DFT results

formula & system & method & remark & result \\
\hline
dissociation step *Al(CH$_{3}$)$_{2}$ → *Al(CH$_{3}$) + *CH$_{3}$ on the (111) facet of Rh & - & r²SCAN+rVV10//rev-vdW-DF2 & this method puts whole depositions too far uphill; the slab's lower magnetic state isn't used & reaction energy (each species adsorbed separately) -0.25 eV \\
splitting of surface-bound Al(N(CH$_{3}$)$_{3}$) into Al and N(CH$_{3}$)$_{3}$ adsorbates on an Al$_{3}$Ta(110) slab terminated by a layer of aluminum & - & rev-vdW-DF2 & this method puts whole depositions too far uphill & reaction energy (each species adsorbed separately) -0.45 eV \\
*CH$_{3}$C(CH)C(CH$_{3}$)CHO → *CH$_{3}$C(C)C(CH$_{3}$)CHO + *H over Ru(10$\bar{1}$5) & - & rev-vdW-DF2 & not checked against measurements & reaction energy (each species adsorbed separately) -0.66 eV \\
*SiHF$_{3}$ → *SiHF$_{2}$ + *F over Ir(111) & - & rev-vdW-DF2 & not checked against measurements & reaction energy (each species adsorbed separately) 0.64 eV \\
the reaction Mo(OH)Cl3* → MoCl3* + OH* on Mo(110) & - & RPBE//rev-vdW-DF2 & this method puts whole depositions too far uphill & reaction energy (each species adsorbed separately) 0.28 eV \\
the reaction AlCl2F* → AlCl2* + F* on Al/Co-terminated CoAl(110) & - & RPBE//rev-vdW-DF2 & this method puts whole depositions too far uphill & reaction energy (each species adsorbed separately) 0.60 eV \\
otherwise H-covered Si(001)-2×1 with unrebonded SB steps & reaction SiH3* + H* → SiH2* + H2(g) (elimination from an adsorbed fragment; the group's H leaves with the other site's H) at two neighbouring atoms of a step's edge (Si-SiH3 and Si-H), 4.73 nm² cell & RPBE//r²SCAN+rVV10 & not checked against measurements & reaction energy (to the separated products, at the best site found) 0.92 eV \\
clean (10$\bar{1}$0) surface of AlN & etch step (*Cl)2(*N)AlCl → the surface without it + AlCl3(g) (AlCl3 leaving; once the site has reacted with 3 Cl2), 0.93 nm² cell & rev-vdW-DF2//r²SCAN+rVV10 & not checked against measurements & reaction energy (to the separated products) 2.43 eV \\
non-crystalline SiO$_{2}$ with 4.1 surface OH groups per square nanometer & reaction O-[C5H13O2Si]* + HfCp2Me2 → O-Hf(C5H5)2Me* + [C5H13O2Si]Me (HfCp2Me2 = bis(cyclopentadienyl)dimethylhafnium) at a full inhibitor layer of trimethoxy(propyl)silane (bound by Si(nPr)(OMe)3 + H* → SiC5H13O2* + CH4O; 2.8 per nm²), less one molecule per cell,, 1.45 nm² cell & HSE06-D3(BJ)//r²SCAN+rVV10 & not checked against measurements; one patch of a glass that a learned potential made; the slab has a lower form & reaction energy (from the separated reactants to the adsorbed products) -0.26 eV; reaction energy (from the separated reactants to the separated products) -0.40 eV \\
non-crystalline Al$_{2}$O$_{3}$ with 7.2 surface OH groups per square nanometer & reaction O-[C3H9Si]* + MoF6 → O-MoF5* + [C3H9Si]F at a full inhibitor layer of (dimethylamino)trimethylsilane (bound by SiMe3(NMe2) + H* → SiC3H9* + C2H7N; 2.7 per nm²), less one molecule per cell,, 1.11 nm² cell & r²SCAN+rVV10 & not checked against measurements; one patch of a glass that a learned potential made; the slab has a lower form & reaction energy (from the separated reactants to the adsorbed products) -1.64 eV; reaction energy (from the separated reactants to the separated products) -1.21 eV \\
cleavage of hydrogen from surface-bound SiH$_{3}$F, with SiH$_{2}$F and H both staying adsorbed, on TaSi$_{2}$(10$\bar{1}$2) terminated by silicon & - & optB88-vdW//rev-vdW-DF2 & not checked against measurements & reaction energy (each species adsorbed separately) -0.31 eV \\
amorphous MoO$_{3}$ with 4.1 OH/nm² (model of the native oxide on Mo) & reaction O-H* + MoO2Cl2 → O-MoO2Cl* + HCl at a full inhibitor layer of butylphosphonic acid (bound by BuPO3H2 + OH* → PC4H10O3* + H2O; 3.4 per nm²), less one molecule per cell,, 1.46 nm² cell & HSE06-D3(BJ)//r²SCAN+rVV10 & not checked against measurements; one patch of a glass that a learned potential made; the reference layer relaxed to a lower form & reaction energy (from the separated reactants to the separated products) 0.02 eV \\
clean (001) surface of C54-TiSi$_{2}$ & reaction HfCl4 → HfCl3* + Cl* at a full inhibitor layer of ethanol (bound by EtOH → C2H5O* + H*; 5.1 per nm²), 1.57 nm² cell & rev-vdW-DF2//r²SCAN+rVV10 & not checked against measurements; other bonds change too; the inhibitors move aside, over an unknown barrier; the slab has a lower form & reaction energy (from the separated reactants to the adsorbed products) 0.25 eV \\
W(110) bearing 3.5 terrace Cl per nm² & etch step *WO2 + *Cl → WO2Cl(g) (the W is an adatom, and takes Cl from the terrace), 1.13 nm² cell & rev-vdW-DF2//r²SCAN+rVV10 & not checked against measurements; the open-shell product is less sure & reaction energy (to the separated products) 5.77 eV; desorption energy of the gaseous product 5.29 eV \\
cleavage of hydrogen from surface-bound Nb(CH$_{3}$)$_{3}$Cl$_{2}$, with Nb(CH$_{2}$)(CH$_{3}$)$_{2}$Cl$_{2}$ and H both staying adsorbed, on NbSi$_{2}$(10$\bar{1}$2) terminated by silicon & - & optB88-vdW//rev-vdW-DF2 & this method puts whole depositions too far uphill; a bond is so stretched that an adsorbate may be little more than its pieces & reaction energy (each species adsorbed separately) -0.72 eV \\
splitting of SiBr$_{2}$CH$_{3}$* into CH$_{3}$* and SiBr$_{2}$* on the tetragonal MoSi$_{2}$(112) surface with silicon as the outermost layer & - & rev-vdW-DF2 & not checked against measurements & reaction energy (each species adsorbed separately) -0.18 eV \\
GaN(0001) with adsorbed H & reaction GaCH3(g) + H* → GaH(CH3)* (insertion in a surface bond) at a surface Ga atom, H on three top atoms in four, 1.05 nm² cell & ωB97M-V//r²SCAN+rVV10 & not checked against measurements; other bonds change too & reaction energy (from the separated reactants to the product) -2.03 eV \\
decomposition of adsorbed CH$_{4}$ to adsorbed CH$_{3}$ and adsorbed H on silicon-terminated HfSi(210) (indexed with b < c < a) & - & RPBE//rev-vdW-DF2 & not checked against measurements & reaction energy (each species adsorbed separately) 0.90 eV \\
hydroxylated m-ZrO$_{2}$($\bar{1}$11), bridging OH coverage 4.5 nm⁻² & reaction O-H* + Mo(MeCp)(CO)2(NO) → O-Mo(CO)2(NO)* + MeCpH (Mo(MeCp)(CO)2(NO) = dicarbonyl(methylcyclopentadienyl)(nitrosyl)molybdenum), 1.33 nm² cell & ωB97M-V//r²SCAN+rVV10 & not checked against measurements & reaction energy (from the separated reactants to the adsorbed products) 0.11 eV; reaction energy (from the separated reactants to the separated products) 0.59 eV; desorption energy of the gaseous product 0.48 eV \\
bare Cu(111) & reaction SiPh(OMe)3 → SiPh(OMe)2* + OMe* (SiPh(OMe)3 = trimethoxy(phenyl)silane), 1.48 nm² cell & RPBE//r²SCAN+rVV10 & not checked against measurements & reaction energy (from the separated reactants to the adsorbed products) 2.48 eV \\
dissociation of adsorbed Hf(NH) into adsorbed HfN and H on Hf/N-terminated HfN(100) & - & rev-vdW-DF2 & this method puts whole depositions too far uphill; the program warned about an electronic state & reaction energy (each species adsorbed separately) 0.05 eV \\
reaction HCl* → Cl* + H* on Si-terminated CoSi2(111) precovered with 16.1 Si per nm² & 1.12 nm² cell & RPBE//rev-vdW-DF2 & not checked against measurements & reaction energy (each species adsorbed separately) -1.30 eV \\
the reaction SiH3I* → SiH2I* + H* on Si-terminated PtSi(011) (axes b < a < c) & - & optB88-vdW//rev-vdW-DF2 & not checked against measurements & reaction energy (each species adsorbed separately) -1.26 eV \\
Zn$_{2}$SiO$_{4}$ (amorphous) & reaction Si-O + H2O → Si-OH + H-O of one molecule with one Si-O bond, at one 1.62 Å bond picked for a low transition state, with the attacked Si bonded to 4 O, and the leaving O to 1 Si and 2 Zn at angles of 95° and 142° to the bond & rev-vdW-DF2 on r²SCAN+rVV10 geometries & the same calculation in r2SCAN+rVV10 missed its lab check on reaction energies; a learned potential made the glass; other bonds change too; the search is unsure in glasses with a metal; the attacked bond doesn't fully break; includes a lasting rearrangement of the glass & reaction energy (from the free gas and the empty glass, negative if favourable) -0.20 eV \\
the reaction SiCl3F* → SiCl3* + F* on Si-terminated Mo3Si(110) & - & r²SCAN+rVV10//rev-vdW-DF2 & not checked against measurements & reaction energy (each species adsorbed separately) -0.68 eV \\
*CH$_{2}$CNHCH → *CH$_{2}$CNHC + *H over Co(0001) & - & RPBE//rev-vdW-DF2 & not checked against measurements & reaction energy (each species adsorbed separately) 0.07 eV \\
the reaction Rh(C2H4)2* → Rh(C2H4)* + C2H4* on Si-terminated MnP-type RhSi(011) (axes b < a < c) & - & optB88-vdW//rev-vdW-DF2 & this method puts whole depositions too far uphill & reaction energy (each species adsorbed separately) -0.03 eV \\
the reaction CH2C(C)CH* → CH2CC* + CH* on N-terminated ε-TaN(10-11) & - & rev-vdW-DF2 & not checked against measurements & reaction energy (each species adsorbed separately) -1.29 eV \\
Si0.5Ge0.5(100)-(2×1), with one Cl on each dimer atom & reaction Si2H6 → SiH2(SiH3)* + H* (opening one of the surface's Si-Ge bonds), 1.22 nm² cell & rev-vdW-DF2//r²SCAN+rVV10 & not checked against measurements; one random arrangement of the alloy & reaction energy (from the separated reactants to the adsorbed products, with the surface annealed) 0.27 eV \\
hydroxylated wurtzite ZnO(0001), with 5.6 bridging OH per nm² & reaction MoO2Cl2 → MoO2Cl* + Cl*, 1.08 nm² cell & optB88-vdW//r²SCAN+rVV10 & not checked against measurements; other bonds change too; the polar slab has an unscreened field & reaction energy (from the separated reactants to the adsorbed products) -3.30 eV \\
Si$_{52}$N$_{56}$H$_{16}$ supercell representing Si-rich amorphous SiN:H with 13 at% H & reaction Si-N + H2 → Si-H + H-N of one molecule with one Si-N bond, at one 1.79 Å bond picked for a low transition state, with the attacked Si bonded to 2 N and 2 Si, and the leaving N to 3 Si at angles of 112° and 115° to the bond & r²SCAN on r²SCAN+rVV10 geometries & the same calculation in r2SCAN+rVV10 missed its lab check on reaction energies; the glass is a bond-switching model; the attacked bond doesn't fully break & reaction energy (from the free gas and the empty glass, negative if favourable) 0.76 eV \\
amorphous HfO$_{2}$ slab terminated by 6.7 F per nm² & reaction F* + RuO4 → RuO4F* (bound by one of its O in the place of that F), 1.19 nm² cell & rev-vdW-DF2//r²SCAN+rVV10 & not checked against measurements; one patch of a glass that a learned potential made; the slab has a lower form & reaction energy (from the separated reactants to the adsorbed products) 0.60 eV \\